{"compound": "amorphous In-Ga mixed oxide with a molar In-to-Ga ratio of 1:2", "system": "Ga atom (bonded to 6 O; 3.81 Å from the defect) at interstitial H (charge +1; as a hydroxyl; nearest metals Ga at 2.5 Å, Ga at 2.5 Å, Ga at 2.7 Å, Ga at 3.3 Å and Ga at 3.5 Å)", "method": "DFT (r2SCAN)", "remark": "not checked against measurements; a learned potential made the glass; without the cell's charged background, about 0.2 eV higher per unit of positive charge; with the core hole its sign may differ", "initial-state Ga 1s binding energy relative to the average for gallium in the defect-free film [eV]": -0.33, "initial-state Ga 1s core-level binding energy shift relative to the same atom in the defect-free structure [eV]": 0.07}
{"compound": "amorphous In-Ga-Zn oxide (In:Ga:Zn = 2:1:2)", "system": "Ga atom (neighbours O at 1.84, 1.85, 1.88 and 1.90 Å; nearest metal Zn at 2.89 Å; 3.3 Å from the defect) at an O vacancy (charge +2; the missing O was bonded to 2 In, 1 Ga and 1 Zn; nearest metals Zn at 1.9 Å, Ga at 2.0 Å, In at 2.4 Å, In at 2.6 Å and Ga at 3.3 Å)", "method": "HSE06 on r²SCAN geometries", "remark": "such values missed their lab check; a learned potential made the glass", "C_Q(⁷¹Ga) [MHz]": 18.9, "asymmetry parameter η of the electric field gradient tensor": 0.55}
{"compound": "interstitial N in a Mo(110)/m-HfO₂(010)/Mo(110) stack", "system": "interface #1, 1.4 Å from the electrode's outermost atomic layer, 9.4×10¹³/cm²", "method": "hybrid DFT (HSE06)", "remark": "one site in one model; only its sign was checked against measurements", "shift of the metal/oxide barrier for electrons (positive toward higher effective work function) [eV]": 0.10}
{"compound": "Cu", "space_group": "Fm-3m", "system": "under a constant hydrostatic pressure of 8 GPa, in tension along [100], other stresses relaxed, stress and strain counted from the hydrostatic state", "method": "DFT (PBEsol)", "true axial stress σ_t under 1% tensile strain [GPa]": 1.06, "true axial stress σ_t under 2.5% tensile strain [GPa]": 2.77, "true axial stress σ_t under 5% tensile strain [GPa]": 5.96, "true axial stress σ_t under 7.5% tensile strain [GPa]": 9.35}
{"compound": "surface reaction between RuOF₄* and Si(CH₃)₃* giving RuOF₃* and SiF(CH₃)₃* on ruthenium (0001)", "method": "r²SCAN+rVV10//rev-vdW-DF2", "remark": "the same calculation in rev-vdW-DF2 missed its lab check; no saddle, as the path falls straight to the products; further bonds break past the saddle", "E_max(proposed path) − ΣE(separately adsorbed reactants) [eV]": 0.27}
{"compound": "gaseous VCp2", "system": "name: bis(cyclopentadienyl)vanadium", "method": "ωB97M-V//ωB97X-D3(BJ)", "energy change of the cation on relaxation from the neutral geometry [eV]": -0.06}
{"compound": "amorphous SiO₂ surface with an OH density of 4.1 nm⁻²", "system": "reaction O-H* + RuCpEt(CO)2 → O-Ru(C5H5)(CO)2* + C2H6 (RuCpEt(CO)2 = dicarbonyl(cyclopentadienyl)(ethyl)ruthenium) at a full inhibitor layer of (dimethylamino)trimethylsilane (bound by SiMe3(NMe2) + H* → SiC3H9* + C2H7N; 2.8 per nm²), less one molecule per cell,, cell footprint 1.45 nm², gas pressure set to 10 Pa", "method": "transition-state theory on optB88-vdW//r²SCAN+rVV10", "remark": "not checked against measurements; a spectator ligand has slipped on or left its metal; one patch of a glass that a learned potential made; the slab has a lower form; with estimated vibrations", "log10 of the forward rate constant from the adsorbed state (s⁻¹) at 250 °C": -12.1}
{"compound": "MgCp2 adsorbed on bare rutile SnO2(110)", "system": "coverage 0.78 per nm², intact", "method": "ωB97M-V//r²SCAN+rVV10", "remark": "not checked against measurements; partly dissociated, with a bond stretched by over 18%; depends on the slab's thickness", "E_slab+ads − E_slab − E_ads,free [eV]": -3.44}
{"compound": "Si", "system": "interstitial oxygen atom paired with substitutional boron, charge -1, atom: Si with 1 O at 1.62 Å, 1 B at 2.03 Å and 2 Si at 2.38 Å, 1.6 Å from the defect", "method": "r²SCAN ΔSCF", "remark": "such values missed their lab check; one k-point can split like atoms by about 0.3 eV; the frozen core may make Si's shifts 10 to 20% too large", "Si 2p BE shift vs. pristine crystal [eV]": 0.23, "initial-state component of the silicon 2p XPS chemical shift, referenced to the defect-free host [eV]": -0.12, "final-state contribution to the Si 2p core-level shift relative to the perfect crystal [eV]": 0.35}
{"compound": "hcp Zn", "space_group": "P63/mmc", "method": "LAK", "remark": "not checked against measurements", "total Fermi surface area, summed over both spins [Å⁻²]": 31.2, "mean Fermi velocity v_F [×10⁵ m/s]": 16.2, "Fermi-level DOS per atom [states/(eV atom)]": 0.183}
{"compound": "interstitial molecular O₂ in amorphous indium gallium oxide (In:Ga = 2:1)", "system": "at the edge of a void, where it stays an S = 1 O₂ molecule at net charge 0, neither O attached to a metal, electron chemical potential at the CBM, O₂ gas reservoir", "method": "DFT (r2SCAN)", "remark": "a learned potential made the glass; not checked against measurements, and a related check on crystals missed; without dispersion; one site in one model", "ΔE_f (charge 0) [eV]": 0.81, "ΔE_f (charge -1) [eV]": 0.93}
{"compound": "cubic diamond (C)", "system": "interstitial hydrogen atom, minimum-energy configuration at every charge state", "method": "HSEsol", "algebraically smallest eigenvalue of P_ij, the elastic dipole tensor, in the +1 charge state with E_F at the valence-band edge (positive if the crystal expands) [eV]": 5.7, "intermediate principal component of the defect elastic dipole in charge state +1, Fermi energy at the valence-band maximum, positive for a defect that expands the host [eV]": 6.1, "largest principal value of the elastic dipole tensor in charge state +1 with the Fermi level at the VBM (positive for lattice expansion) [eV]": 16.6}
{"compound": "one Hf atom on a free-standing octahedral (1T) PtSe₂ monolayer missing one Se atom from its upper face", "method": "rev-vdW-DF2 on r²SCAN+rVV10 geometries", "remark": "the same calculation in r2SCAN+rVV10 missed its lab check; a lower state that displaces an atom of the sheet isn't counted", "binding energy at the most stable site, relative to the free atom (positive = bound) [eV]": 7.39}
{"compound": "CH₂CHCH on the Co/Si-terminated (110) surface of CoSi₂", "method": "r²SCAN+rVV10//rev-vdW-DF2", "remark": "the same calculation in rev-vdW-DF2 missed its lab check", "E_f (vs. CH₄(g), H₂(g)) [eV]": 2.35}
{"compound": "clean TiN(100) versus amorphous Al₂O₃ with a surface OH density of 7.2 per nm²", "system": "initial uptake of tricarbonyl(cycloheptatriene)molybdenum after the inhibitor butylphosphonic acid (100 Pa; a layer with a one-molecule gap in each cell wherever it stays), precursor partial pressure 10 Pa", "method": "transition-state theory on r²SCAN+rVV10 (no better than guessing on published processes)", "remark": "this method missed its lab check on sticking probabilities; first steps on ideal surfaces, not a film's selectivity; one patch of a glass that a learned potential made; the slab has a lower form; this approach missed its lab check on selectivity; uptake on TiN(100) is rough", "log₁₀ of the uptake-rate ratio of TiN(100) to Al₂O₃ at 150 °C": -16.4}
{"compound": "boron–fluorine bond rupture by water in [B(OH)F₂–F]⁻(aq)", "system": "3 further explicit waters, in pure water, dissociative path", "method": "r²SCAN-D4/SMD//B3LYP-D4", "remark": "this method missed its lab check; the change with temperature is unreliable; rough, as its top isn't a saddle", "decadic logarithm of the Eyring–Polanyi rate per bond in s⁻¹ at 80 °C in neat water": -0.2, "decadic logarithm of the Eyring–Polanyi rate per bond in s⁻¹ at 160 °C in neat water": 1.1}
{"compound": "I atom loss from gaseous CHClI₂ to form CHClI", "method": "ωB97M-V//ωB97X-D3(BJ)", "remark": "not checked against measurements", "bond dissociation energy (BDE) at 0 K [eV]": 1.82}
{"compound": "the reaction AlH(N(CH3)3)* → AlH* + N(CH3)3* on Al/Rh-terminated RhAl(110)", "method": "rev-vdW-DF2", "remark": "further bonds break past the saddle", "length of the breaking Al-N bond in the transition state [Å]": 3.64, "magnitude of the TS imaginary frequency with the slab atoms held fixed [cm^-1]": 52, "net Bader charge on the adsorbate in the activated complex [e]": 0.77, "ZPE difference between transition state and initial state [eV]": -0.10}
{"compound": "initially bare β-Si₃N₄(101̄0) surface after substitution of 3 Cl for each of 0.8 N atoms per nm²", "system": "reaction N(surface) + 3 HCl(g) → 3 Cl(surface) + NH3(g), surface unit cell of 1.32 nm²", "method": "(RPA+rSE)@PBEsol//r²SCAN+rVV10", "remark": "not checked against measurements; a rebuilt layer, which a real surface needn't reach", "average reaction energy from zero to this coverage [eV]": -6.76}
{"compound": "diffusion of the interstitial H along the (112)[1-10] symmetric tilt grain boundary in C11b WSi2", "method": "DFT (PBEsol)", "remark": "not checked against measurements", "segregation energy of the defect from the WSi₂ lattice interior (negative = trapped at the boundary) [eV]": -1.10}
{"compound": "an isolated pair of neutral Si and Fe atoms", "system": "lowest electronic state found, classical scattering by the repulsive part of the potential, by centre-of-mass energy", "method": "scalar-relativistic PBE0", "remark": "not checked against measurements", "σ_MT(E = 100 eV) [Å²]": 2.88, "σ_MT(E = 300 eV) [Å²]": 1.74, "σ_MT(E = 1000 eV) [Å²]": 0.840, "σ_MT(E = 3000 eV) [Å²]": 0.383}
{"compound": "bare MgO(100)", "system": "C atom (bonded to H and 2 C; one of 5 alike) of intact adsorbed aniline, coverage 0.71 per nm²", "method": "r²SCAN+rVV10", "C–H bond length [Å]": 1.09, "carbon–carbon bond length [Å]": 1.39, "z coordinate relative to the highest non-hydrogen atom of the slab without adsorbate [Å]": 3.0}
{"compound": "reaction RuCp2(g) + 1/2 [Al(N(CH3)2)3]2(g) → RuAl(s) + 2 CpH(g) + 3 CH3NCH2(g) + 1/2 H2(g)", "method": "RPBE//rev-vdW-DF2", "remark": "this method missed its lab check, putting depositions too far uphill", "ΔE_rxn (electronic) [eV]": 2.66, "reaction free energy at 200 °C with each gas at 1 bar [eV]": -1.06, "reaction free energy at 300 °C with each gas at 1 bar [eV]": -1.75, "reaction free energy at 400 °C with each gas at 1 bar [eV]": -2.43}
{"compound": "reaction star-C4* → CCC* + C* on Al/Ir-terminated IrAl(110)", "system": "star-C4: three bare carbon atoms around a fourth", "method": "rev-vdW-DF2", "remark": "not checked against measurements", "reaction energy with each species adsorbed separately [eV]": -0.65}